Formula	System	Theory	Remark	Result
reaction TiCpCl3* → TiCl3* + (Cp)* on Al-terminated Al3Ti(110) precovered with 2.9 CH3CH(CH2)CH3 per nm²	1.4 nm² cell	optB88-vdW//rev-vdW-DF2	the same calculation in rev-vdW-DF2 missed its lab check on clean surfaces' barriers; the barrier may be too high, as the path starts above the reactants' lowest state; the layer rearranges into a higher form than its reference, and a lower one may exist; the search may have missed a lower arrangement of the layer	transition-state energy relative to the gas-phase reactant 0.66 eV
RhH(CO)4* → Rh(CO)4* + H* on Rh(111) precovered with 9.9 H/nm²	1.01 nm² cell	rev-vdW-DF2	this method missed its lab check on clean surfaces' barriers	transition-state energy relative to the gas-phase reactant -3.40 eV
surface reaction SiH2I2_ad → SiHI2_ad + H_ad on Si-terminated WSi2(112) (tetragonal phase) in the presence of 14.5 coadsorbed F per nm²	1.24 nm² cell	optB88-vdW//rev-vdW-DF2	the same calculation in rev-vdW-DF2 missed its lab check on clean surfaces' barriers; the layer has a lower arrangement that the search missed; the surface itself rearranges; counts from the reactant's rearranged layer; may include a further rebuilding of the surface; only an estimate, as no saddle converged	transition-state energy relative to the gas-phase reactant 0.97 eV; TS energy shift, covered minus clean surface, gas-referenced 1.45 eV
reaction MoH2(EtCp)2* → MoH2(cyclo[C(CHCH3)CHCHCHCH])(EtCp)* + H* on Mo(110) precovered with 9.1 H per nm²	1.75 nm² cell	optB88-vdW//rev-vdW-DF2	the same calculation in rev-vdW-DF2 missed its lab check on clean surfaces' barriers	transition-state energy relative to the gas-phase reactant -3.52 eV; TS energy shift, covered minus clean surface, gas-referenced 0.72 eV
reaction Al(N(CH3)2)2(iPr-amd)* → Al(N(CH3)2)(iPr-amd)* + N(CH3)2* on Al/Cu-terminated θ-CuAl2(101)	iPr-amd: N,N'-diisopropylacetamidinate	RPBE//rev-vdW-DF2	-	transition-state energy relative to the gas-phase reactant 0.49 eV
the reaction SiI3OC(CH3)(CHC(CH3)(O))* → SiI2OC(CH3)(CHC(CH3)(O))* + I* on Co/Si-terminated CoSi2(110)	-	rev-vdW-DF2	this method missed its lab check; the saddle has no imaginary mode on a rigid slab	transition-state energy relative to the gas-phase reactant -1.96 eV
reaction SiH3CH3* → SiH2CH3* + H* on Si-terminated IrSi(011) (axes b < a < c) precovered with 4.4 PF3 per nm²	1.57 nm² cell	RPBE//rev-vdW-DF2	any barrier to entering the layer is left out	transition-state energy relative to the gas-phase reactant 0.99 eV
MoBr4* → MoBr3* + Br* on H-precovered, Si-terminated Mo3Si(110) (14.8 H/nm²)	1.35 nm² cell	RPBE//rev-vdW-DF2	the layer rearranges into a higher form than its reference, and a lower one may exist	transition-state energy relative to the gas-phase reactant -0.62 eV; TS energy shift, covered minus clean surface, gas-referenced 0.80 eV
reaction Ru(C6H6)(chd)* → Ru(cyclo[CCHCHCHCHCH])(chd)* + H* on Al-terminated RuAl(100) precovered with 16.1 H per nm²	1.61 nm² cell, chd: 1,3-cyclohexadiene	optB88-vdW//rev-vdW-DF2	the same calculation in rev-vdW-DF2 missed its lab check on clean surfaces' barriers; the barrier may be too high, as the path starts above the reactants' lowest state; any barrier to entering the layer is left out	transition-state energy relative to the gas-phase reactant -0.45 eV
the reaction SiCl4* → SiCl3* + Cl* on Ru/Si-terminated CsCl-type RuSi(110) precovered with 12.3 O per nm²	0.97 nm² cell	rev-vdW-DF2	this method missed its lab check on clean surfaces' barriers; the layer has a lower arrangement that the search missed; the surface itself rearranges; counts from the reactant's rearranged layer; the search may have missed a lower arrangement of the layer; may include a further rebuilding of the surface; only an estimate, as no saddle converged; DFT didn't follow the whole path	transition-state energy relative to the gas-phase reactant 1.68 eV
step HCOOH* → COOH* + H* on DMPD-precovered Ru(10-15) (1.2 DMPD/nm²)	1.69 nm² cell, dmpd: 2,4-dimethylpentadienyl	rev-vdW-DF2	this method missed its lab check on clean surfaces' barriers; any barrier to entering the layer is left out	transition-state energy relative to the gas-phase reactant -0.86 eV
SiCl4* → SiCl3* + Cl* on Nb-precovered, Si-terminated NbSi2(10-12) (16.9 Nb/nm²)	1.53 nm² cell	r²SCAN+rVV10//rev-vdW-DF2	the same calculation in rev-vdW-DF2 missed its lab check on clean surfaces' barriers; the surface itself rearranges; the layer rearranges into a lower form than its reference; the layer is metastable; only an estimate, as no saddle converged; a reactant or product has no intact minimum	transition-state energy relative to the gas-phase reactant -0.87 eV; TS energy shift, covered minus clean surface, gas-referenced -0.99 eV
decomposition of NiCl2* to NiCl* + Cl* over Al/Ni-terminated NiAl(110) in the presence of coadsorbed CH3 (7.5 nm⁻²)	0.94 nm² cell	RPBE//rev-vdW-DF2	the layer has a lower arrangement that the search missed; the saddle has no imaginary mode on a rigid slab; the layer rearranges into a higher form than its reference, and a lower one may exist; the barrier may be too low, as DFT didn't follow the whole path	transition-state energy relative to the gas-phase reactant -0.19 eV; TS energy shift, covered minus clean surface, gas-referenced 1.44 eV
reaction SiH4* → SiH3* + H* on Ni-terminated δ-Ni2Si(100) (axes b < a < c) precovered with 1.9 (EtCp) per nm²	1.57 nm² cell	RPBE//rev-vdW-DF2	any barrier to entering the layer is left out; the top lies below the separated reactants or products	transition-state energy relative to the gas-phase reactant -0.48 eV
Ir(acac)3* → Ir(CH3C(O)CC(CH3)O)(acac)2* + H* step on iridium (211) bearing 2.2 adsorbed Si atoms per nm²	1.82 nm² cell, acac: acetylacetonate	RPBE//rev-vdW-DF2	the barrier may be far too high, as the path may not begin at the reactant's lowest pose	transition-state energy relative to the gas-phase reactant 1.40 eV
decomposition of AlI3* to AlI2* + I* over Al/Sc-terminated Al3Sc(111) in the presence of coadsorbed N(CH3)2 (4.3 nm⁻²)	1.16 nm² cell	RPBE//rev-vdW-DF2	the layer rearranges into a higher form than its reference, and a lower one may exist; any barrier to entering the layer is left out	transition-state energy relative to the gas-phase reactant 1.45 eV
reaction PtF6* → PtF5* + F* on Si-terminated PtSi(011) (axes b < a < c) precovered with 5.1 F per nm²	1.58 nm² cell	RPBE//rev-vdW-DF2	the barrier may be too high, as the path starts above the reactants' lowest state; the surface itself rearranges; the layer rearranges into a higher form than its reference, and a lower one may exist; a lower path, on which other bonds change too, may exist; any barrier to entering the layer is left out; further bonds break past the saddle	transition-state energy relative to the gas-phase reactant -2.32 eV
decomposition of AlI3* to AlI2* + I* over Al/Ir-terminated IrAl(110) in the presence of coadsorbed PF3 (2.9 nm⁻²)	1.02 nm² cell	RPBE//rev-vdW-DF2	the saddle has no imaginary mode on a rigid slab; the layer rearranges into a higher form than its reference, and a lower one may exist	transition-state energy relative to the gas-phase reactant -0.57 eV; TS energy shift, covered minus clean surface, gas-referenced 1.34 eV
the reaction TaI5* → TaI4* + I* on Si-terminated TaSi2(10-12) precovered with 7.9 Cl per nm²	1.53 nm² cell	optB88-vdW//rev-vdW-DF2	the same calculation in rev-vdW-DF2 missed its lab check on clean surfaces' barriers; the surface itself rearranges; counts from the reactant's rearranged layer; the top may be too high, as its layer is in a higher form than the reactant's; may include a further rebuilding of the surface; any barrier to entering the layer is left out; only an estimate, as no saddle converged	transition-state energy relative to the gas-phase reactant 0.04 eV
the reaction Al(CH3)3* → Al(CH3)2* + CH3* on Al/Rh-terminated RhAl(110) precovered with 11.9 F per nm²	1.01 nm² cell	rev-vdW-DF2	this method missed its lab check on clean surfaces' barriers; the layer has a lower arrangement that the search missed; the saddle has no imaginary mode on a rigid slab; the surface itself rearranges; counts from the reactant's rearranged layer; may include a further rebuilding of the surface	transition-state energy relative to the gas-phase reactant -1.86 eV
decomposition of NiCl2* to NiCl* + Cl* on Ni/Si-terminated NiSi(111) preloaded with 6.9 Cl/nm²	1.16 nm² cell	optB88-vdW//rev-vdW-DF2	the same calculation in rev-vdW-DF2 missed its lab check on clean surfaces' barriers; the saddle has no imaginary mode on a rigid slab; the layer rearranges into a higher form than its reference, and a lower one may exist	transition-state energy relative to the gas-phase reactant -1.86 eV; TS energy shift, covered minus clean surface, gas-referenced 1.96 eV
reaction CoCp(CO)2* → Co(CO)2* + (Cp)* on Co/Si-terminated CoSi(100) precovered with 14.1 Si per nm²	1.56 nm² cell	optB88-vdW//rev-vdW-DF2	the same calculation in rev-vdW-DF2 missed its lab check on clean surfaces' barriers; the barrier may be too high, as the path starts above the reactants' lowest state; the surface itself rearranges; DFT didn't follow the whole path	transition-state energy relative to the gas-phase reactant -0.89 eV
reaction Si2H6* → 2 SiH3* on Si-terminated C54-TiSi2(111) precovered with 15.4 F per nm²	1.36 nm² cell	rev-vdW-DF2	this method missed its lab check on clean surfaces' barriers; the layer has a lower arrangement that the search missed; the surface itself rearranges; counts from the reactant's rearranged layer; the top may be too high, as its layer is in a higher form than the reactant's; may include a further rebuilding of the surface; only an estimate, as no saddle converged	transition-state energy relative to the gas-phase reactant 2.75 eV
reaction TaI5* → TaI4* + I* on Al-terminated Al3Ta(110) precovered with 7.2 CH3 per nm²	1.4 nm² cell	rev-vdW-DF2	this method missed its lab check on clean surfaces' barriers; the layer has a lower arrangement that the search missed; the layer rearranges into a higher form than its reference, and a lower one may exist; any barrier to entering the layer is left out; only an estimate, as no saddle converged	transition-state energy relative to the gas-phase reactant -0.36 eV